Computed values

| crystal | symmetry | system | functional | remark | result |
|---|---|---|---|---|---|
| tetragonal scheelite bismuth vanadate | I4₁/a, tetragonal | substitutional Zn impurity at the Bi site, 1 out of 4 | DFT-PBEsol | - | substitution energy E_sub 2.49 eV |
| Au2N4TeSe | P1 | - | rev-vdW-DF2 | - | theoretical band-gap energy 1.02 eV |
| Cu2InAlS4 | Fmm2 | - | revM06 | - | strong-absorption onset (α = 10 μm⁻¹) 4.580 eV; R at 589 nm 15.47 %; refractive index at a wavelength of 589 nm 2.297; extinction coefficient k at 589 nm 0.000; refractive index at a wavelength of 193 nm 2.851; extinction coefficient k at 193 nm 0.522 |
| BiSb₃S₂Te₄ | Pm, monoclinic | atomically thin sheet, 1 monolayer | HSE06+D3 | - | theoretical smallest direct gap 1.490 eV |
| CuNi₂TeO₆ | R3, rhombohedral | substitutional Bi impurity at the Cu site, 1 out of 4 | r2SCAN+rVV10 | - | spin polarization near EF -92.30 %; net spin magnetic moment per cell 2 μB; maximum site-projected spin moment 1.651 μB |
| Ca₂SnGeTe₄ | P2/m, monoclinic | substitutional Sb impurity at the Sn site, 1 out of 4 | hybrid DFT (HSE06) | doubtful: a hybrid seldom loses a moment, so this one has probably kept a false state from its start | theoretical width of the largest electronic gap close to EF 1.135 eV; theoretical energy gap between occupied and unoccupied states 0.000 eV; net spin magnetic moment per cell 0.000 μB; maximum site-projected spin moment 0.000 μB |
| Nb₆IrSn | Pm3̄, cubic | substitutional Sb impurity at the Sn site, 1 out of 4 | DFT-PBEsol | - | substitution energy E_sub -0.08 eV |
| IrIn5 | I4/mcm | neutral B interstitial, 24-atom cell, Ir-rich | TM | doubtful: it includes the strain energy of another functional's geometry | ΔEf 1.74 eV |
| gamma-molybdenum monocarbide | P6̄m2, hexagonal | substitutional Ni impurity at the Mo site, 1 out of 18 | DFT (r2SCAN) | - | density of states N(E) averaged over approximately EF ± 0.4 eV 0.289 states/eV per atom |
| (112̄0) RuRh₃Co₂ surface | P3m1, trigonal | 4.0 Å thick layer | HISS | - | theoretical band-gap energy 0.00 eV |
| In4Al2N5As | Cm | neutral N vacancy (next to 1 Al), 36-atom cell, from the pure elements | DFT-PBEsol | - | ΔEf 2.16 eV |
| (001) Rh₆Zn₅B surface | Immm, orthorhombic | 18.4 Å thick layer | DFT (r2SCAN) | - | mean distance to the closest neighbouring atom 2.434 Å; geometric slab thickness excluding atomic radii 16.95 Å; minimum distance between any two atoms 2.228 Å |
| Li₂ReBr₆ | P3̄1m, trigonal | atomically thin sheet, N = 2 layers | HISS | not the ground state | theoretical band-gap energy 3.47 eV |
| TiIrCuAl | F4̄3m, cubic | - | DFT (r2SCAN) | - | density of states N(E) averaged over approximately EF ± 0.2 eV 0.779 states/eV per atom; avg. Fermi velocity vF 2.947 10⁵ m/s |
| Ti2Ni2CuAl5 | P4/mbm | (100) surface, 4.3 Å film | EAM (force field) | - | surface energy per unit area 1.27 J m-2 |
| (110) ScRhCoIn surface | F4̄3m, cubic | 4.4 Å thick layer | hybrid DFT (HSE06) | - | workfunction 3.85 eV |
| (100) NbCuAl surface | I4mm, tetragonal | 4.3 Å thick layer | MACE-MPA-0 (machine-learned potential) | - | surface energy per unit area 1.92 J m-2 |
| BaNiO₂ | - | thin film exposing the (100) face, around 14 angstroms thick, outermost oxygen swapped out for sulfur | vdW-DF-cx | - | maximum site-projected spin moment 0.007 μB |
| In4Ga4Al4P11N | Fmm2 | - | DFT (r2SCAN) | - | V/N 21.0 Å3/atom |
| CaMgS₂ | Cmcm, orthorhombic | - | hybrid DFT (HSE06) | - | theoretical band-gap energy 4.01 eV |
| (110) BaPdS₂ surface | Cmcm, orthorhombic | 17.0 Å thick layer | r2SCAN+rVV10 | - | CBM depth below vacuum 2.91 eV |
| (101) Au₂Sn surface | I4/mmm, tetragonal | 10.2 Å thick layer | r2SCAN+SOC | doubtful: it includes the strain energy of another functional's geometry | surface energy per unit area 0.59 J m-2 |
| MgPd₂Cu | P4/mmm, tetragonal | neutral Pd-on-Mg antisite defect, 32-atom simulation cell, with respect to the elemental phases | DFT (r2SCAN) | - | ΔEf 1.60 eV |
| MgCdI₄ | R3̄m, rhombohedral | - | DSH | - | theoretical width of the largest electronic gap close to EF 4.303 eV; theoretical energy gap between occupied and unoccupied states 4.303 eV |